Simulation summary

Compound & Space group & Case & Functional & Remark & Result \\
\hline
MnMoCo6Ga4 & I4/mmm & - & PBEsol & - & formation energy from the elements -0.2 eV/atom \\
Ag$_2$SeSiTe$_2$ & Cmc2$_1$, #36 & - & TPSS & - & directionally averaged hole effective mass (harmonic mean) 0.577 m_0 \\
ordered Sn$_{0.75}$Si$_{0.25}$SSe & P2/m, #10 & +1.5% biaxial strain in (100), no Poisson relaxation & r²SCAN+D3(BJ) & - & directionally averaged hole effective mass (harmonic mean) 1.174 m_0; energy relative to the unstrained structure 5.238 meV/atom; half-trace of the in-plane stress tensor (compression negative) 2.356 GPa \\
MoO$_2$Si & P3m1, #156 & at 1 GPa & HSE06 & - & average DOS within approximately ±0.2 eV of the Fermi level 0.233 states/eV per atom; ⟨v$_F$⟩ 7.882 10⁵ m/s \\
TaTe2 & Pa-3 & - & OFR2 & doubtful: it includes the strain energy of another functional's geometry & formation energy from the elements 0.0 eV/atom \\
NiCr2SnO6 & R3 & +1.5% biaxial strain in the (11-20) plane & PBEsol & - & cell volume per atom 10 Å³ per atom \\
CuMo & Pmma, #51 & - & LDA & - & average DOS within approximately ±0.2 eV of the Fermi level 0.741 states/eV per atom; ⟨v$_F$⟩ 4.045 10⁵ m/s \\
NiPd$_2$Sc & P4/mmm, #123 & spins antiparallel between neighbouring (100) planes & PBEsol & - & cell volume per atom 14 Å³ per atom \\
PtSSe & Pm, #6 & Pm ordering, 50% unlike pairs & rev-vdW-DF2 & - & energy measured from that of the P2/m ordering with an unlike-pair fraction of 67% 4.499 meV/atom \\
ordered Hf$_{0.25}$Zr$_{0.25}$Ti$_{0.5}$Se$_{0.5}$Te$_{1.5}$ & Pm, #6 & - & HSE06 & - & calculated energy band gap 0.0 eV \\
AgCdS$_4$Sb & I$\bar{4}$, #82 & - & PET-OMat-S+D3(BJ) (machine-learned potential) & - & polycrystalline shear modulus in the Voigt-Reuss-Hill approximation 8.39 GPa; polycrystalline Young's modulus (Hill) 22.63 GPa; elastic stiffness constant C$_{11}$ 32.04 GPa; elastic stiffness constant C$_{12}$ 15.96 GPa; elastic stiffness constant C$_{13}$ 26.61 GPa; elastic stiffness constant C$_{33}$ 36.68 GPa \\
ordered Zr$_{0.5}$Ti$_{0.5}$PdSi & P$\bar{4}$m2, #115 & - & r²SCAN & - & directionally averaged hole effective mass (harmonic mean) 0.692 m_0; polycrystalline shear modulus in the Voigt-Reuss-Hill approximation 63.05 GPa; polycrystalline Young's modulus (Hill) 166.3 GPa; elastic stiffness constant C$_{11}$ 251.9 GPa; elastic stiffness constant C$_{12}$ 82.78 GPa \\